First-principles data

Crystal, Symmetry, System, Method, Result
ZnInAlS4, I-4, +1.5% biaxial strain in the (100) plane, GGA-PBEsol, ΔE vs. the undeformed cell 1.813 meV per atom; ⟨σ∥⟩ (tension positive) 0.857 GPa
Zr2PbGeS6Se2, Cm, (100) in-plane biaxial strain of +1%, rVV10, ΔE vs. the undeformed cell 1.057 meV per atom; ⟨σ∥⟩ (tension positive) 0.698 GPa
rutile GeO2, P42/mnm, "-2.25% biaxial strain in the (110) plane, other dimensions held", r²SCAN, ΔE vs. the undeformed cell 23.03 meV per atom; ⟨σ∥⟩ (tension positive) -18.66 GPa
lime (CaO), -, (111) in-plane biaxial strain of -1.6%, GGA-PBEsol, ΔE vs. the undeformed cell 5.472 meV per atom; ⟨σ∥⟩ (tension positive) -4.138 GPa
In2SnS, I-42d, +0.75% biaxial strain in the (001) plane, HSE, ΔE vs. the undeformed cell 0.769 meV per atom; ⟨σ∥⟩ (tension positive) 0.497 GPa
MoSTe, R3m, (0001) in-plane biaxial strain of +2%, r2SCAN+D3(BJ), ΔE vs. the undeformed cell 10.29 meV per atom; ⟨σ∥⟩ (tension positive) 3.932 GPa
ZnMoN2 (zinc molybdenum nitride), P6_3/mmc, (10-10) in-plane biaxial strain of -0.75%, TM, ΔE vs. the undeformed cell 1.985 meV per atom; ⟨σ∥⟩ (tension positive) -4.182 GPa
ordered Sn0.3Si0.7, I-4m2, -1.5% uniaxial strain parallel to [110], SevenNet-l3i5 (machine-learned potential), ΔE vs. the undeformed cell 1.166 meV per atom; tension-positive uniaxial stress -1.000 GPa
Hf2SnS4Se2, P-3m1, +3.6% shear strain between [0001] and [1-100], vdW-DF, ΔE vs. the undeformed cell 0.443 meV per atom; shear stress component 0.142 GPa
silicon carbide (SiC), P-6m2, -3% uniaxial strain parallel to [0001], r2SCAN+rVV10, ΔE vs. the undeformed cell 1.402 meV per atom; tension-positive uniaxial stress -1.045 GPa
Li3Tl2Br5 (lithium thallium bromide), C2/m, (001) in-plane biaxial strain of -0.5%, optB88-vdW, ΔE vs. the undeformed cell 0.166 meV per atom; ⟨σ∥⟩ (tension positive) -0.194 GPa
MgCu2SiS4, Pmn2_1, "(010) in-plane biaxial strain of -3.6%, no out-of-plane cell relaxation", r²SCAN, ΔE vs. the undeformed cell 30.64 meV per atom; ⟨σ∥⟩ (tension positive) -7.844 GPa
AlBN2, Pmn2_1, "(001) in-plane biaxial strain of -1.5%, no out-of-plane cell relaxation", PET-MAD-S 1.6+D3(BJ) (machine-learned potential), ΔE vs. the undeformed cell 8.388 meV per atom; ⟨σ∥⟩ (tension positive) -11.70 GPa
FeCo2Sb, I4/mmm, -1% biaxial strain in the (001) plane, CHGNet 0.3.0 (machine-learned potential), ΔE vs. the undeformed cell 0.471 meV per atom; ⟨σ∥⟩ (tension positive) -0.458 GPa
Cu2HgSiSeS2Te, Cm, -1.5% uniaxial strain along [100], SevenNet-l3i5 (machine-learned potential), ΔE vs. the undeformed cell 1.220 meV per atom; tension-positive uniaxial stress -1.141 GPa
In2BiSbS2, Cm, -3% uniaxial strain parallel to [010], vdW-DF3-opt1, ΔE vs. the undeformed cell 4.149 meV per atom; tension-positive uniaxial stress -1.581 GPa
Ga3VO7 (gallium vanadium oxide), R3m, "(11-20) in-plane biaxial strain of +2%, no out-of-plane cell relaxation", GGA-PBEsol, ΔE vs. the undeformed cell 9.581 meV per atom; ⟨σ∥⟩ (tension positive) 6.196 GPa
ordered PtSe0.5S0.5, Fmmm, -2.25% uniaxial strain parallel to [100], rev-vdW-DF2, ΔE vs. the undeformed cell 3.755 meV per atom; tension-positive uniaxial stress -2.649 GPa
Ba4P2O, Cmce, (001) in-plane biaxial strain of +1%, r2SCAN+SOC, ΔE vs. the undeformed cell 1.171 meV per atom; ⟨σ∥⟩ (tension positive) 0.583 GPa
GaAl4PSb4, R3m, +1% biaxial strain in the (0001) plane, r²SCAN, ΔE vs. the undeformed cell 2.220 meV per atom; ⟨σ∥⟩ (tension positive) 1.275 GPa
CsKAg2ZrS4, P2, (010) in-plane biaxial strain of +2.4%, r²SCAN, ΔE vs. the undeformed cell 5.127 meV per atom; ⟨σ∥⟩ (tension positive) 1.145 GPa
InGaAl2P2Sb2, P2, (001) in-plane biaxial strain of -1.2%, PET-OMat-S (machine-learned potential), ΔE vs. the undeformed cell 2.062 meV per atom; ⟨σ∥⟩ (tension positive) -1.048 GPa
ZrSe2Br2, C2/m, "(001) in-plane biaxial strain of -3.6%, no out-of-plane cell relaxation", r2SCAN+D3(BJ), ΔE vs. the undeformed cell 23.33 meV per atom; ⟨σ∥⟩ (tension positive) -4.086 GPa
intermetallic PtAu2, C2/m, +2.4% uniaxial strain parallel to [100], EAM (force field), ΔE vs. the undeformed cell 2.504 meV per atom; tension-positive uniaxial stress 2.092 GPa
cubic cesium potassium antimonide, -, (001) in-plane biaxial strain of -3%, AM05, ΔE vs. the undeformed cell 5.112 meV per atom; ⟨σ∥⟩ (tension positive) -0.679 GPa
RbKCaSnO4, P2/m, (001) in-plane biaxial strain of +3%, r2SCAN+rVV10+SOC, ΔE vs. the undeformed cell 16.94 meV per atom; ⟨σ∥⟩ (tension positive) 5.691 GPa
ordered Hf0.5Zr0.5S2, P2/m, (001) in-plane biaxial strain of -1.6%, rev-vdW-DF2, ΔE vs. the undeformed cell 3.551 meV per atom; ⟨σ∥⟩ (tension positive) -1.601 GPa
LaNiO2, P4/mmm, -0.8% biaxial strain in the (001) plane, PET-OMat-S (machine-learned potential), ΔE vs. the undeformed cell 1.932 meV per atom; ⟨σ∥⟩ (tension positive) -2.993 GPa
BaTiNb2O8 (barium titanium niobium oxide), P-3m1, -1.5% uniaxial strain parallel to [11-20], PET-OMat-S+D3(BJ) (machine-learned potential), ΔE vs. the undeformed cell 0.960 meV per atom; tension-positive uniaxial stress -1.183 GPa
intermetallic Zr2Ir3Cd2, R-3m, "uniaxially strained by +2.4% along [1-100], zero transverse strain", PET-OMat-S (machine-learned potential), ΔE vs. the undeformed cell 6.962 meV per atom; tension-positive uniaxial stress 4.662 GPa
ordered In0.5Al0.5N, Pmc2_1, (010) in-plane biaxial strain of -1.6%, r²SCAN, ΔE vs. the undeformed cell 6.932 meV per atom; ⟨σ∥⟩ (tension positive) -5.270 GPa
Heusler TaCo2Ga, -, "(001) in-plane biaxial strain of -3.6%, no out-of-plane cell relaxation", PET-OMat-S (machine-learned potential), ΔE vs. the undeformed cell 47.55 meV per atom; ⟨σ∥⟩ (tension positive) -16.88 GPa